Relaxed structures from a DFT study of Hf on Zr's site next to Ta on Zr's site in ZrO2 (P21/c)

They can include metastable forms, forms that only their symmetry keeps from distorting, and reference structures, such as a clean host or a free molecule. Many lattices were held, and may come from another functional. Learned potentials proposed many of the starting structures, and made any amorphous part.

A supercell with the defect (1 Hf, 96 O, 1 Ta and 46 Zr atoms, net moment 1 μB), relaxed in HSE06:
144
Lattice="-4.2917 -10.4497 -5.2508 4.2917 -10.4497 5.2508 -11.1685 5.2249 5.2802" pbc="T T T"
Zr -3.388 -10.235 -3.729
O -4.952 -9.113 -2.746
O -4.491 -11.797 -2.502
O -4.496 -6.567 -2.498
O -2.598 -14.789 -1.83
O -7.771 -9.552 -1.823
O -2.609 -9.541 -1.849
O -2.613 -4.324 -1.835
Zr -6.059 -10.674 -1.517
Zr -6.061 -5.446 -1.517
Zr -3.802 -13.297 -1.1
Zr -8.967 -8.058 -1.088
Zr -3.814 -8.06 -1.097
O -2.112 -17.386 -0.77
O -7.259 -12.164 -0.781
O -2.101 -12.164 -0.793
O -12.42 -6.93 -0.766
O -7.261 -6.932 -0.778
O -2.104 -6.936 -0.783
O -0.223 -19.628 -0.132
O -5.375 -14.407 -0.117
O -0.218 -14.426 -0.124
O -10.535 -9.176 -0.107
O -5.378 -9.18 -0.117
O -0.222 -9.181 -0.127
O -5.38 -3.953 -0.114
O -0.222 -3.956 -0.123
O -10.549 -3.949 -0.11
O -4.923 -11.72 0.13
O -10.086 -6.488 0.142
O -4.926 -6.495 0.133
O -3.045 -13.964 0.795
O -8.199 -8.732 0.798
O -3.042 -8.744 0.79
O -13.401 -3.48 0.778
O -8.208 -3.512 0.801
O -3.044 -3.515 0.794
Zr -1.334 -18.069 1.102
Zr -6.489 -12.839 1.11
Zr -1.337 -12.843 1.105
Zr -11.643 -7.618 1.125
Zr -6.494 -7.615 1.114
Zr -1.336 -7.617 1.107
Zr -11.656 -2.386 1.114
Zr -6.495 -2.39 1.113
Zr -1.337 -2.392 1.102
Zr -4.244 -15.455 1.536
Zr 0.912 -15.454 1.524
Zr -9.396 -10.229 1.542
Zr -4.247 -10.23 1.535
Zr 0.913 -10.227 1.528
Zr -9.403 -5 1.542
Zr -4.245 -5.004 1.536
Zr 0.922 -5.006 1.536
Zr -4.245 0.22 1.536
O -2.538 -16.577 1.847
O -2.536 -11.354 1.843
O -7.675 -11.337 1.842
O -2.537 -6.129 1.847
O -2.537 -0.904 1.844
O -12.837 -6.113 1.852
O -7.695 -6.123 1.854
O -7.697 -0.902 1.854
O -5.816 -14.332 2.514
O -0.654 -14.331 2.506
O -10.963 -9.114 2.524
O -5.807 -9.105 2.514
O -0.653 -9.11 2.505
O -10.974 -3.877 2.516
O -5.812 -3.882 2.517
O -0.644 -3.887 2.505
O -5.811 1.345 2.515
O -5.37 -17.012 2.767
O -10.434 -11.8 2.775
O -5.355 -11.793 2.765
O -0.203 -11.793 2.754
O -10.514 -6.568 2.774
O -5.362 -6.566 2.765
O -0.202 -6.571 2.759
O -10.513 -1.341 2.773
O -5.362 -1.342 2.762
O -3.48 -14.772 3.424
O -8.674 -14.746 3.448
O 1.682 -9.554 3.422
O -8.623 -9.528 3.423
O -3.474 -9.546 3.424
O -8.637 -4.322 3.434
O -3.476 -4.324 3.422
O -8.634 0.902 3.434
Zr -6.938 -15.888 3.748
Zr -6.942 -10.678 3.74
Zr -1.77 -10.672 3.735
Zr -1.77 -5.45 3.736
Zr -6.928 -5.447 3.744
Zr -6.926 -0.222 3.744
Zr -12.043 -10.713 3.758
Zr -12.076 -5.446 3.752
Zr -12.075 -0.223 3.759
Ta -9.847 -13.297 4.196
Zr -4.679 -13.285 4.16
Zr 0.482 -13.281 4.155
Zr -9.832 -8.062 4.174
Zr -4.679 -8.062 4.164
Zr 0.481 -8.064 4.161
Zr -9.829 -2.831 4.176
Zr -4.674 -2.834 4.164
Zr -9.834 2.392 4.174
O -2.975 -12.158 4.476
O 2.19 -12.155 4.461
O -8.184 -12.139 4.473
O -8.126 -6.931 4.488
O -2.973 -6.933 4.48
O -8.122 -1.711 4.489
O -6.241 -9.182 5.145
O -1.091 -9.179 5.137
O -6.245 -3.955 5.153
O -10.909 -11.748 5.403
O -5.818 -11.724 5.39
O -0.638 -11.72 5.384
O -10.941 -6.498 5.406
O -5.791 -6.493 5.396
O -0.64 -6.497 5.389
O -10.936 -1.271 5.411
O -5.789 -1.269 5.388
O -10.951 3.964 5.396
O -9.059 -8.738 6.066
O -3.912 -8.736 6.059
O 1.245 -8.743 6.05
O -9.056 -3.514 6.067
O -3.905 -3.513 6.051
O -9.06 1.712 6.068
Zr -7.354 -7.613 6.376
Zr -2.207 -7.611 6.369
Zr -7.344 -2.397 6.381
Zr -5.112 -10.227 6.795
Zr -5.114 -4.995 6.795
O -8.552 -11.354 7.119
O -8.541 -6.115 7.124
O -3.409 -6.112 7.113
O -8.529 -0.915 7.126
O -6.673 -9.106 7.776
O -6.674 -3.881 7.807
O -6.226 -6.562 8.032
Hf -7.781 -5.443 8.999
